Q: What does r2SCAN give for Nb substituting for In in InN in F-43m (1 in 16) (remark: doubtful: the moment doesn't fit the electron count, so bands are partly filled on this k-mesh)?
A: The total spin magnetic moment of the cell is 0.562 μ_B and the maximum local spin moment is 0.043 μ_B.

Q: What does PET-OMAD-S (machine-learned potential) give for the La3Zn2Ga(100) surface in Cmmm (10.5 Å slab)?
A: The specific surface energy is 0.70 J/m2.

Q: What does PET-OMAD-S (machine-learned potential) give for Zn6Te5S in P31m?
A: The volume is 26.4 Å^3/atom.

Task: estimate the optB88-vdW result for TiNb2Si6 in C222 (remark: doubtful: it includes the strain energy of another functional's geometry).
Answer: ΔE_f -0.41 eV atom⁻¹

Task: estimate the mBEEF result for Cl substituting for Se in a sheet of GaSe (1 in 18) (remark: doubtful).
Answer: work function φ 3.80 eV

Q: What does N12 give for a neutral N-on-Al antisite (next to 4 C) in AlNbCN in P3m1 (36-atom cell)?
A: The near-Fermi-level density of states (DOS, window half-width ≈ 0.4 eV) is 0.195 states/eV per atom.

Q: What does r²SCAN+rVV10 give for Y4IrSi7 in Cmcm (distant dopant pair) (remark: doubtful: it includes the strain energy of another functional's geometry)?
A: The pair binding energy (negative = bound) is 0.802 eV.

Task: estimate the PBEsol result for the Hf5C4N(110) surface in C2/m (12.3 Å slab).
Answer: work function φ 3.64 eV